1. gas-phase dissociation GaMe2(NH3) → GaMe2 + NH3: r2SCAN-D4//ωB97X-D3(BJ) (remark: not checked against measurements) bond strength (BDE, 0 K) 0.60 eV
2. nickel disilicide (NiSi2) (space group No. 225), isolated 0.62 nm thick (111) slab, 6-atomic-layer slab, both surfaces Si-terminated, unrelaxed spacing of 0.78 Å to the subsurface Ni layer, ordered H adlayer (8 atoms/nm²) on the top surface, T = 300 K, transport along [1-21]: r²SCAN (remark: not checked against measurements; magnetic here, unlike the bulk, perhaps spuriously; for the clean film: a slightly lower magnetic state may exist) ballistic conductance ratio G/G_clean (same crystallographic direction) 0.864
3. HZO (HfZrO4) (space group No. 7), vacancy–vacancy complex (Vac(O)–Vac(Hf)), polar orthorhombic phase, Hf and Zr in alternate (001) planes, charge -3, spin 1/2, on the O site with 2 Hf and 1 Zr at a mean 2.11 Å, about C1 symmetry, nucleus: Zr with 7 O at 2.04 to 2.28 Å, 3.55 Å from the atom with the most spin: DD-PBE0 on HSE06 geometries (remark: hardly checked against measurements for such a metal; the orbital term is left out, and may be large; the isotropic part lacks core polarization) Zr-91 spin-dipolar hyperfine constant A_dip (A∥ = A_iso + 2A_dip) 0.73 MHz
4. aqueous [Ni(C9H6NO)(H2O)4]⁺ ion, octahedral, triplet, ligand bound by 1 phenolic O and 1 ring N; ligand, in any protonation state: 8-hydroxyquinolinate: B3LYP-D4/C-PCM with no outer waters O–H bond length of the H with the most positive partial charge 0.971 angstrom, zero-point energy 599.9 kJ/mol, Ni coordination number 6
5. one H2 molecule on free-standing graphene with a divacancy: RPBE-D3(0) on r2SCAN+rVV10 geometries (remark: r2SCAN+rVV10 missed its lab check on the few such cases measured; the molecule can also react with the sheet; partly strain, at r2SCAN+rVV10's lattice constant) energy of the penetration transition state with respect to the free gas 4.49 eV, penetration barrier relative to the physisorption minimum 4.55 eV
6. the gas-phase silylation MoCl5 + SiHCl3 → Mo(SiCl3)Cl4 + HCl: ωB97M-V//ωB97X-D3(BJ) (remark: not checked against measurements) activation enthalpy ΔH‡ at 298 K for the doublet pathway from isolated reactants 106.1 kJ/mol
7. gas-phase dissociation Ge(OH)(dmap) → Ge(dmap) + OH, dmap: 1-dimethylamino-2-propoxo: B2GP-PLYP-D3(BJ)//ωB97X-D3(BJ) (remark: not checked against measurements) bond strength (BDE, 0 K) 4.40 eV
8. Ti(CH3CH(CH3)O)(CH3C(CH3)O) adsorbed on Si-terminated C49-TiSi2(021) (axes a < c < b): optB88-vdW//rev-vdW-DF2 (remark: the same calculation in rev-vdW-DF2 missed its lab check; the surface itself rearranges) formation energy taking Ti(s), CH4(g), H2O(g) and H2(g) as the reference states 0.07 eV
9. wurtzite gallium nitride (space group No. 186), B atom occupying a N lattice site (B(N)), BTE-RTA, T = 300 K, n_def = 1 × 10^20 cm^-3, charge q = +4, B relaxed into a vacancy–B_i-like complex, phonon–electron scattering omitted: r2SCAN + T-matrix and Boltzmann transport (remark: this method missed its lab check on dopants that give free carriers; the defect's scattering is probably a little low; rough, as a distortion around the defect is nearly unstable) 50% accumulation frequency of the lattice thermal conductivity 1.3 THz, MFP below which phonons contribute 50% of the lattice thermal conductivity 1400 nm
10. gaseous HfCpF⁻, doublet, anion of: (cyclopentadienyl)fluorohafnium: ωB97X-D3(BJ) Hirshfeld charge on Hf -0.09 e, cyclopentadienyl Hirshfeld charge q(Cp) -0.55 e, Hirshfeld charge on F -0.36 e, Hf Hirshfeld spin population 0.81, Hirshfeld spin population of the cyclopentadienyl (Cp) group 0.19, F Hirshfeld spin population 0.00
11. interstitial C at the asymmetric 70° grain boundary (10 -6 -4 1)/(8 -6 -2 -9) in hcp Ru, site ranked 89 of 94 from the most stable by a learned potential, 0.99 solute atoms per nm²: r²SCAN (remark: not checked against measurements) solute segregation energy with respect to the most stable solute site in bulk Ru (negative for attraction) 0.43 eV
12. bare β-Ga2O3(010), ligand transfer O* + SiF4 → O-SiF3* + F*, which hands F to a top Ga atom (originally bonded to 3 O), 1.37 nm² cell: transition-state theory on RPBE//r2SCAN+rVV10 (remark: not checked against measurements; a higher saddle may lie on the way; the saddle covers only a later part of the step; the surface is metastable, as it has a lower form) common logarithm of the elementary-step rate constant in s⁻¹ at 150 °C, referenced to the adsorbed state 12.0
13. O interstitial in amorphous In-Ga-Zn-O (In:Ga:Zn = 1:2:1), at a site where it rests at charge 0 as a peroxide ion, with O bonded to Zn at 2.04 Å, Zn at 2.04 Å, Zn at 2.05 Å, and O bonded to Ga at 2.01 Å, In at 2.20 Å: HISS (remark: a learned potential made the glass; not checked against measurements, and a related check on crystals missed; a single hole may be bound too weakly; one site in one model) acceptor level (-1/0) below Ec 1.20 eV, acceptor ionization energy (-1/0) 2.43 eV
14. gas-phase dissociation AsH2(OEt) → AsH2 + OEt: ωB97M-V//ωB97X-D3(BJ) (remark: not checked against measurements; a structure keeps a stray imaginary mode) bond strength (BDE, 0 K) 2.77 eV
15. gas-phase reaction AuMe3(NMe3) → AuMe3 + NMe3: a collision-limit estimate on PBE0-D3(BJ) (remark: not checked against measurements) log10(k∞,max/s⁻¹) at 200 °C 6.7, log10(k∞,max/s⁻¹) at 300 °C 8.7, log10(k∞,max/s⁻¹) at 400 °C 10.2
16. Al7GaN8 (space group No. 8), Bi atom occupying a Ga lattice site (Bi(Ga)), chemically ordered alloy: HSE shortest Bi–N separation, defect charge +2 2.06 angstrom, Bi displacement from the ideal lattice site, charge state +2 0.02 angstrom, shortest Bi–N separation, defect charge +1 2.15 angstrom, Bi displacement from the ideal lattice site, charge state +1 0.02 angstrom, shortest Bi–N separation, defect charge 0 2.21 angstrom, Bi displacement from the ideal lattice site, charge state 0 0.08 angstrom
17. 2H-MoS2 (P63/mmc) with P on 2.08% of the S sites (7.7×10²⁰ cm⁻³), bulk layered crystal, periodic array of neutral dopants, at the undoped r2SCAN+rVV10 lattice, no spin-orbit coupling: r2SCAN on r2SCAN+rVV10 geometries (remark: not checked against measurements) hole–dopant scattering potential (rms matrix element × cell volume) for states 0.66 Å⁻¹ apart and 0.62 eV from the band edge 100 eV Å³
18. polar orthorhombic (Pca21) HfO2 with Si on 12.5% of the cation sites, with the dopants filling adjacent cation planes in turn, normal to the polar phase's a axis, stress-free, Hf28Si4O64 cell, single domain, axis 1 the long one and 3 along the polarization as counted from fluorite: HSE (remark: not checked against measurements) d33 piezoelectric coefficient -1.4 pm/V, d31 piezoelectric coefficient -4.7 pm/V, d32 piezoelectric coefficient -0.9 pm/V, d15 piezoelectric coefficient -4.3 pm/V, d24 piezoelectric coefficient 7.4 pm/V, clamped-film piezoelectric coefficient d33,f along c -2.89 pm/V
19. initially unpassivated, dimerized silicon (100) in the buckled p(2×2) structure, after adsorbing 1.7 bromine atoms per nm², 1.18 nm² surface cell: HSE06//r2SCAN+rVV10 (remark: r2SCAN+rVV10 missed its lab check on level shifts) change in vacuum level on surface modification, aligned to the potential in the slab interior 0.23 eV
20. a-InGaZnO (In:Ga:Zn = 1:3:6), O atom (bonded to 1 Ga and 2 Zn; 2.93 Å from the defect) at an O vacancy holding two H (charge +2; as one H on metal and a hydroxyl; the missing O was bonded to 1 In, 1 Ga and 2 Zn; nearest metals Ga at 1.9 Å, Zn at 2.0 Å, Zn at 2.2 Å, In at 3.1 Å and Ga at 3.5 Å): HSE06 on r2SCAN geometries (remark: such values missed their lab check; a learned potential made the glass) nuclear quadrupole coupling constant C_Q of ¹⁷O 4.91 MHz
21. amorphous SiO2 network, reaction Si-O + H2S → Si-SH + H-O of one molecule with one Si-O bond, attack at the Si of one SiO4 unit, 1.61 Å bond taken as typical, leaving O shared by 2 Si with a bridging angle of 158°: PBE0-D3(BJ) on r2SCAN+rVV10 geometries (remark: the same calculation in r2SCAN+rVV10 missed its lab check on reaction energies; a learned potential made the glass) reaction energy relative to the gas-phase molecule and the pristine glass (negative = exothermic) 1.42 eV
22. interface between bcc Mo(110) and C40-type TaSi2(0001), bottom-to-top order, 11:4 surface-cell match, maximum strain 2.2%, 11° twist between close-packed rows of successive crystals: r2SCAN + Landauer transport (remark: this method missed its lab check on sharp joins of pure metals; an idealized interface) area-specific resistance 2.38 fΩ m², mean electron reflectivity seen from the lower Mo 79.6 %, average electron reflection probability on incidence from the upper TaSi2 31.9 %, areal Landauer conductance 0.2347 ×10¹⁵ S/m²
23. adsorbed WHF5 on W(110): r2SCAN+rVV10//rev-vdW-DF2 (remark: the same calculation in rev-vdW-DF2 missed its lab check; some starts fell apart, so it may be short-lived) formation energy E_f with respect to solid tungsten and gaseous HF and H2 -5.01 eV
24. beta-silicon nitride (space group No. 176), Re atom occupying a Si lattice site (Re(Si)), M_tot = 1 μ_B at q = -4, M_tot = 2 μ_B at q = -5, metastable state at q = -5: DD-r2SCAN (remark: one charge is never the lowest (negative U); an unsure charge correction) transition level (-5/-4) above Ev 6.32 eV, transition level (-5/-4) below Ec 0.63 eV
25. water interstitial (H2O or 2 OH) in a-InGaZnO4 (quench rate 270 K ps⁻¹), at a site beside a void where it rests at charge 0 as two hydroxyls, with O bonded to Zn at 2.00 Å, Zn at 2.06 Å, Ga at 2.11 Å, and O bonded to Zn at 2.06 Å, In at 2.11 Å, Fermi level at the conduction band minimum, against water vapour: HISS (remark: a learned potential made the glass; not checked against measurements, and a related check on crystals missed; without dispersion; one site in one model) E_form, charge state 0 -1.20 eV
26. bare Si(100), with buckled dimers (p(2×2)) versus amorphous Si3N4 with 4.3 NH2 and 4.3 NH per nm², initial uptake of B2H6 with no inhibitor, 10 Pa precursor partial pressure: transition-state theory on r2SCAN+rVV10 (no better than guessing on published processes) (remark: this method missed its lab check on sticking probabilities; first steps on ideal surfaces, not a film's selectivity; one patch of a glass that a learned potential made; the limits are for a further step that takes 1 s or no time; the slab has a lower form; this approach missed its lab check on selectivity; uptake on bare Si may be too low) log10(uptake rate on bare Si / uptake rate on Si3N4) at 400 °C (lower bound) -0.1, log10(uptake rate on bare Si / uptake rate on Si3N4) at 500 °C (lower bound) -1.7, log10(uptake rate on bare Si / uptake rate on Si3N4) at 600 °C (lower bound) -2.9, upper limit of log10 selectivity (ratio of uptake rates) for bare Si over Si3N4 at 400 °C 8.3, upper limit of log10 selectivity (ratio of uptake rates) for bare Si over Si3N4 at 500 °C 9.5, upper limit of log10 selectivity (ratio of uptake rates) for bare Si over Si3N4 at 600 °C 9.9
27. the reaction Al(CH3)2BrCl* → Al(CH3)2Cl* + Br* on Al-terminated Al3Ti(110): harmonic transition-state theory on rev-vdW-DF2 (remark: this method missed its lab check on barriers) lg(k_fwd/s⁻¹) at 200 °C 7.5, lg(k_fwd/s⁻¹) at 300 °C 8.4, lg(k_fwd/s⁻¹) at 400 °C 9.0
28. OH-terminated amorphous Al2O3 (7.2 OH nm⁻²), reaction O-H* + MoO2Cl2 → O-MoO2Cl* + HCl at a full inhibitor layer of aniline (bound by aniline + OH* → C6H6N* + H2O; 4.5 per nm²), 1.11 nm² supercell: optB88-vdW//r2SCAN+rVV10 (remark: not checked against measurements; an unconfirmed saddle; one patch of a glass that a learned potential made; the slab has a lower form) ETS relative to the separated reactants 1.46 eV, activation barrier from the adsorbed state 1.85 eV
29. the gas-phase dissociation SiH3(NsBu2) → SiH3 + NsBu2: ωB97M-V//ωB97X-D3(BJ) (remark: not checked against measurements) bond strength (BDE, 0 K) 3.75 eV
30. bare Rh(111) surface, C atom (in C4H10AlO; bonded to 3 H and C; one of 2 alike) of reacted AlMe2(OiPr) (split into C4H10AlO (on Rh) and CH3 (on Rh)), coverage 1.01 × 10¹⁴ cm⁻²: r2SCAN ΔSCF on r2SCAN+rVV10 geometries (remark: its lab check passed, but had no case like this; other products may be lower) binding energy of the C 1s photoemission line (zero at the Fermi level, calibrated using one measured line) 284.29 eV
31. Σ33(225)[1-10] symmetric tilt GB in bcc Ta: RPBE (remark: not checked against measurements; may depend on the cell's size) work of separation 4.18 J m-2
32. Co(CO)2/CoSi2(111) (Si-terminated, Si precoverage 16.1 nm⁻²), surface cell area 1.12 nm²: rev-vdW-DF2 (remark: this method missed its lab check on clean surfaces) formation energy taking Co(s), CH4(g), H2O(g) and H2(g) as the reference states 2.55 eV, change in adsorption energy relative to the clean surface (positive = weaker binding) 0.43 eV